AgCd2AlS4 (I-42m) / r2SCAN meta-GGA / u_rms,∥c(S, 298 K): 0.117 Å / √⟨u_⊥c²⟩ of S at 298 K: 0.112 Å
MgCa2Li4Si2N6 (C2/m) / r2SCAN meta-GGA / ε∞: 4.44 / ε_ionic: 13.3 / refr. index: 2.11 / double refraction: 0.069 / normal-incidence reflectivity from ε∞: 0.127 / αe: 20.4 Å³ per formula unit
Ti3SeCl7 (P3), at 300 K / r²SCAN+U+rVV10 / lattice thermal conductivity along the a axis: 4.0 W/mK / lattice thermal conductivity along the b axis: 4.0 W/mK / κ_lat (c axis): 0.99 W/mK
HgAg2GeTe2Se2 (C2) / r²SCAN+rVV10 / atomic volume: 28 A^3/atom
AgBaSF (P4/nmm) / r2SCAN meta-GGA / u_rms,∥c(F, 298 K): 0.115 Å / √⟨u_⊥c²⟩ of F at 298 K: 0.108 Å
Mg2Ag3SbO6 (P3112) / r2SCAN meta-GGA / minimum Sb–O interatomic distance: 1.99 Å / minimum Ag–O interatomic distance: 2.09 Å / minimum Mg–O interatomic distance: 2.09 Å
Bi2NdO4Cl (P4/mmm) / r2SCAN meta-GGA / electron Fröhlich coupling constant: 1.59 / polaron binding energy for electrons: 73 meV / polaron-renormalized electron effective mass: 0.40 mₑ / Fröhlich polaron coupling constant for holes: 3.27 / hole polaron binding energy: 154 meV / polaron-renormalised hole mass: 2.6 mₑ
MgSiAsP (Cc) / r2SCAN meta-GGA / elastic modulus c11: 123 GPa / elastic modulus c12: 43.9 GPa / elastic modulus c13: 60.1 GPa / elastic modulus c22: 123 GPa / elastic modulus c23: 60.2 GPa / elastic modulus c33: 82.3 GPa
X2-Y2SiO5 (C2/c), at 600 K / r2SCAN meta-GGA / third-order anharmonic force in classically sampled thermal configurations as a percent of the harmonic force: 19 / four-phonon scattering as a percentage of all scattering of heat-carrying phonons: 14 / percentage of κ_lat carried by phonon coherences: 32
TaTbO4 (P2/c) / r2SCAN meta-GGA / √⟨u²⟩ per Cartesian component for Tb at 298 K: 0.061 Å / √⟨u²⟩ per Cartesian component for Ta at 298 K: 0.055 Å / √⟨u²⟩ per Cartesian component for O at 298 K: 0.076 Å
In2CuAsTe2 (I-4m2), conduction-band electrons / HSE06 with spin–orbit coupling / S (600 K, doping 1e+18 cm⁻³): -225 μV K⁻¹ / S (600 K, doping 1e+19 cm⁻³): -93 μV K⁻¹
CaMg2P2 (P-3m1), at 300 K / r2SCAN meta-GGA / upper cut-off frequency enclosing 50% of the integrated spectral thermal conductivity κ(ω): 100 1/cm / upper cut-off frequency enclosing 90% of the integrated spectral thermal conductivity κ(ω): 203 1/cm
Mg2AgF5 (Cmcm), conduction-band electrons / r²SCAN with spin–orbit coupling / S (600 K, doping 1e+18 cm⁻³): -514 μV K⁻¹ / S (600 K, doping 1e+19 cm⁻³): -318 μV K⁻¹ / S (600 K, doping 1e+20 cm⁻³): -140 μV K⁻¹
UCdBa2O6 (Fm-3m), valence-band holes / r²SCAN with spin–orbit coupling / S (300 K, doping 1e+18 cm⁻³): 644 μV K⁻¹ / S (300 K, doping 1e+19 cm⁻³): 446 μV K⁻¹ / S (300 K, doping 1e+20 cm⁻³): 254 μV K⁻¹ / S (300 K, doping 1e+21 cm⁻³): 100 μV K⁻¹
RhScSr3O6 (R-3c), T = 600 K / r2SCAN meta-GGA / third-order anharmonic force in classically sampled thermal configurations as a percent of the harmonic force: 20 / four-phonon scattering as a percentage of all scattering of heat-carrying phonons: 11 / percentage of κ_lat carried by phonon coherences: 17
Cu2InGaO4 (P-3m1) / r2SCAN meta-GGA / averaged LO-phonon energy ELO: 61 meV
SnAl2MgO6 (R3) / r2SCAN meta-GGA / elastic modulus c11: 399 GPa / elastic modulus c12: 151 GPa / elastic modulus c13: 101 GPa / elastic modulus c33: 342 GPa / elastic modulus c44: 108 GPa / elastic modulus c14: 20.9 GPa
Ga2GeO5 (Pnnm) / r2SCAN meta-GGA / ε∞: 3.28 / ε_ionic: 5.44 / refr. index: 1.81 / double refraction: 0.017 / normal-incidence reflectivity from ε∞: 0.083 / αe: 10.1 Å³ per formula unit
gamma-Si3N4 (Fd-3m), conduction-band electrons / HSE06 with spin–orbit coupling / S (600 K, doping 1e+18 cm⁻³): -556 μV K⁻¹ / S (600 K, doping 1e+19 cm⁻³): -360 μV K⁻¹ / S (600 K, doping 1e+20 cm⁻³): -174 μV K⁻¹ / S (600 K, doping 1e+21 cm⁻³): -51 μV K⁻¹
ordered inverse spinel SnMg2O4 (P4122) / r2SCAN meta-GGA / energy above the ground-state hull: 0.0 meV atom⁻¹ / E_coh: 5.09 eV per atom / ρ: 4.76 g/cc / E_form (SOC): -2.508 eV per atom; vs expt.: SnMg2O4 (Fd-3m): density 4.74 g/cm³
AlZn2CuSe4 (I-42m), conduction-band electrons / HSE06 with spin–orbit coupling / S (600 K, doping 1e+18 cm⁻³): -341 μV K⁻¹ / S (600 K, doping 1e+19 cm⁻³): -160 μV K⁻¹ / S (600 K, doping 1e+20 cm⁻³): -48 μV K⁻¹
BeZnSn2As4 (I-42m) / HSE06 with spin–orbit coupling / undoped conductivity σ divided by scattering time τ at 600 K: 0.0023 ×10¹⁸ per Ω m s / undoped conductivity σ divided by scattering time τ at 900 K: 0.054 ×10¹⁸ per Ω m s
AuOF (R-3), at 300 K / r2SCAN meta-GGA / phonon thermal conductivity in the a direction inside one 100 nm grain: 1.8 W/mK / single-grain lattice thermal conductivity κl (b axis, 100 nm grain): 1.8 W/mK / grain-interior phonon thermal conductivity parallel to c at 100 nm grain size: 1.6 W/mK
ordered Mg0.5Zn0.5Se0.5S0.5 (P3m1) / r2SCAN meta-GGA / formation energy from the elements: -1.2 eV per atom